Simulation summary

Q: What does DFT-LDA give for MgHgZn3S5 in R3m?
A: The m$_{e}$* is 0.15 m0.

Task: estimate the PBEsol+D3 result for AgAlSeS in I212121.
Answer: m$_{e}$* 0.17 m0

Q: What does DFT (PBEsol) give for Be$_{3}$Cd$_{4}$SeTe$_{6}$ in #8?
A: The m$_{e}$* is 0.13 m0.

Task: estimate the DFT (PBEsol) result for MgZnW2O8 in P2 (+2.4% uniaxial strain along [001]).
Answer: m$_{e}$* 2.21 m0

Task: estimate the PBE+D3(BJ) result for ordered W$_{0.5}$Mo$_{0.5}$S$_{2}$ in #160 (biaxial ε$_{∥}$ = -2.4%, (0001) plane).
Answer: m$_{e}$* 0.51 m0

Q: What does DFT (PBE) give for SrSnHf$_{2}$O$_{6}$ in #123 (remark: doubtful)?
A: The m$_{e}$* is 0.85 m0.

Q: What does DFT (PBE) give for CaAl$_{2}$HfO$_{6}$ in #44 (at 8 GPa)?
A: The m$_{e}$* is 1.10 m0.

Q: What does DFT-LDA give for ordered W$_{0.5}$Mo$_{0.5}$O$_{2}$ in #187 (biaxial ε$_{∥}$ = -3%, (0001) plane)?
A: The m$_{e}$* is 0.64 m0.

Q: What does DFT (PBEsol) give for InB$_{2}$N$_{3}$ in #36 (remark: doubtful)?
A: The m$_{e}$* is 0.84 m0.

Q: What does DFT (PBEsol) give for Cs$_{3}$AuSe in #194?
A: The m$_{e}$* is 0.56 m0.

Task: estimate the r2SCAN meta-GGA result for YGaAlN$_{3}$ in #156.
Answer: m$_{e}$* 0.42 m0

Task: estimate the DFT (PBEsol) result for Rb$_{6}$ClBr$_{5}$ in #12 (biaxial ε$_{∥}$ = +0.5%, (100) plane).
Answer: m$_{e}$* 0.31 m0